Computed values

bare TiN(100) versus amorphous SiO2 with 4.1 OH per nm², initial uptake of HfCl4 after the inhibitor aniline (100 Pa; a full layer wherever it stays), precursor at 10 Pa by transition-state theory on r2SCAN+rVV10 (no better than guessing on published processes) (remark: this method missed its lab check on sticking probabilities; first steps on ideal surfaces, not a film's selectivity; one patch of a glass that a learned potential made; the slab has a lower form; this approach missed its lab check on selectivity; uptake on TiN(100) is rough) => log10 of the uptake rate on TiN(100) over that on SiO2 (150 °C) -16.4, log10 of the uptake rate on TiN(100) over that on SiO2 (250 °C) -14.2, log10 of the uptake rate on TiN(100) over that on SiO2 (350 °C) -12.6